With DFT-r2SCAN, we obtain for Sr3MgCd3La in I4/mmm a density of electronic states g(E) within roughly 0.4 eV on either side of the Fermi level of 0.789 states/eV per atom and an energy of mixing ΔE_mix (reference states: Sr₃Mg₄La and Sr₃Cd₄La, both in space group P4/mmm) of 0.657 meV/atom.
Calculations on a neutral Pd-on-Ga antisite in RuPdGa2 in Fm-3m (32-atom cell) with MS0 yield a density of electronic states g(E) within roughly 0.4 eV on either side of the Fermi level of 0.371 states/eV per atom.
Calculations on a (110)-oriented surface of RuPtNi₂Al₂ in P4mm (film 7.9 angstroms in thickness) with DFT-PBEsol yield a surface energy per unit area of 2.08 J m-2.
With DFT-r2SCAN, we obtain for a (110)-oriented surface of Y₄AgZn in P4/mmm (film 10.0 angstroms in thickness) a density of electronic states g(E) within roughly 0.2 eV on either side of the Fermi level of 1.219 states/eV per atom.
Calculations on the (11-20) surface of Ge3Si2C in P3m1 (7.3 Å film) with PET-MAD-S 1.6 (machine-learned potential) yield a surface energy per unit area of 0.71 J m-2.
Calculations on a 2D sheet of In₂SSe₂ in C2/m (1 ML) with HISS yield a calculated electronic band gap of 2.76 eV.
With r2SCAN+D3(BJ), we obtain for substitutional bromine on the tellurium site in Sb₂Se₂Te in R-3m (substitution level 1/7) a lattice parameter a of 4.140 Å, a lattice constant c of 29.44 Å, an average distance from the impurity site to the 6 nearest atoms of 3.241 Å and a volume change per atom of 1.094 %.
Calculations on a neutral Cl vacancy in Cs2NaYCl6 in Fm-3m (30-atom cell) with DFT (LDA) yield a calculated maximum bandgap in the neighbourhood of the Fermi energy of 3.898 eV and a calculated energy gap between occupied and unoccupied states of 0.189 eV.
Calculations on a (11-20)-oriented surface of La₂CoSi in R3m (film 10.1 angstroms in thickness) with MVS yield an electron work function of 2.80 eV.
Calculations on a (100)-oriented surface of SrCaAg in I4mm (film 3.8 angstroms in thickness) with DFT-r2SCAN yield a mean nearest-neighbour (NN) spacing of 3.089 Å, a slab thickness d between the centres of the outermost atoms of 3.523 Å and a shortest interatomic distance of 2.990 Å.
Calculations on Rb11SrK4Zn8Ge8 in Cm with PBEsol+D3(BJ) (remark: doubtful) yield a largest atomic spin magnetic moment of 0.000 μB.
Calculations on a (11-20)-oriented surface of InSbSe₂ in R-3m (film 6.2 angstroms in thickness) with r2SCAN+rVV10+SOC yield an E_vac − E_CBM of 3.95 eV.
With DFT (LDA), we obtain for a (010)-oriented surface of Mn₂Ag₂AlS₆ in C2/m (film 5.1 angstroms in thickness) (remark: doubtful: it includes the strain energy of another functional's geometry) a surface energy per unit area of 0.78 J m-2.
Calculations on the (100) surface of NbNiSi in P4/nmm (5.3 Å film) with r2SCAN+rVV10 yield a density of electronic states g(E) within roughly 0.2 eV on either side of the Fermi level of 0.871 states/eV per atom.
With r2SCAN+rVV10, we obtain for substitutional germanium on the antimony site in Ca₂MnSbO₆ in C2/m (substitution level 1/4) (remark: not the ground state) a total magnetization of the cell of 15 μB and a largest atomic spin magnetic moment of 3.292 μB.
With DFT-PBEsol, we obtain for neutral antisite tin on the platinum sublattice in ScPtNiSn in F-43m (32 atoms/cell) a density of electronic states g(E) within roughly 0.4 eV on either side of the Fermi level of 0.511 states/eV per atom.
Calculations on a 2D sheet of Mg₂Al₂S₃Te₂ in P-3m1 (2 ML) with r2SCAN+D3(BJ) yield an E_vac − E_CBM of 2.82 eV.
Calculations on substitutional tungsten on the titanium site (site 2 of 3) in Ti₄Mo₃Al₉ in P4/mmm (substitution level 1/8) with optB88-vdW yield a density of electronic states g(E) within roughly 0.4 eV on either side of the Fermi level of 0.618 states/eV per atom.
With DFT-r2SCAN, we obtain for Cr₃MnO₈ in Cm a magnetic moment of 0.75 μB per atom.
With HSE06+D3(BJ), we obtain for a neutral sulfur-site vacancy (site 1 of 3) in ordered WS₁.₅Se₀.₅ in Imm2 (24-atom supercell, referenced to the pure elements) (remark: doubtful: it includes the strain energy of another functional's geometry) a defect formation energy of 4.21 eV.
Calculations on In₂Ga₃P₃S₃ in Pmm2 with DFT-PBEsol yield a θD from elastic constants of 284.0 K.
Calculations on Ba3Sb2O in Pbam with SCAN+rVV10 yield a calculated maximum bandgap in the neighbourhood of the Fermi energy of 0.599 eV and a calculated energy gap between occupied and unoccupied states of 0.599 eV.
With DFT-r2SCAN, we obtain for a neutral germanium-site vacancy (site 4 of 7) in SnSi₆Ge₇ in Cm (42-atom supercell, referenced to the pure elements) a defect formation energy of 2.20 eV.
Calculations on a (110)-oriented surface of V₂WFe in Fm-3m (film 8.3 angstroms in thickness) with DFT-HSE06 yield a calculated electronic band gap of 0.00 eV.
Calculations on substitutional zinc on the silicon site (site 2 of 2) in two-layer pseudowollastonite (calcium metasilicate) (substitution level 1/6) with DFT-HSE06 yield a substitution energy E_sub of 8.86 eV.
Calculations on MgPd₃P in P2₁/m with DFT-HSE06 (remark: doubtful: it includes the strain energy of another functional's geometry) yield a formation energy of -0.73 eV atom⁻¹.
Calculations on substitutional copper on the zinc site (site 1 of 3) in ordered Cd₀.₆₂₅Zn₀.₃₇₅Se₀.₇₅Te₀.₂₅ in R3m (substitution level 1/9) with DFT-PBEsol (remark: doubtful: it relaxed to a cell whose proportions differ from the given one's by over 8%) yield a calculated energy gap between occupied and unoccupied states of 0.000 eV.
Calculations on Mn₄AlC₂As in P-6m2 with PBEsol+DMFT yield a maximum long-time d-shell magnetic moment in the paramagnetic phase of 1.270 μB, a max. instantaneous d moment of 2.240 μB and a quasiparticle mass enhancement of 2.893.
With DFT-PBEsol, we obtain for AuCuSn2 in P-3m1 a density of electronic states g(E) within roughly 0.4 eV on either side of the Fermi level of 0.327 states/eV per atom.
Calculations on neutral interstitial xenon in Hf₃Cu₂Zn₃ in P-62m (24-atom supercell, referenced to the pure elements) with DFT-PBEsol yield a defect formation energy of 5.26 eV.
With MACE-MPA-0 (machine-learned potential), we obtain for MnFeAl₂ in Fm-3m (remark: without LO-TO splitting) an ω_max(Γ) of 252 1/cm.
Calculations on a neutral selenium-site vacancy (site 1 of 4) in a sheet of ordered In₀.₈₇₅Ga₀.₁₂₅Se (32 atoms/cell) with r2SCAN+D3(BJ)-ATM (remark: doubtful) yield an ionization potential (IP) of 5.53 eV.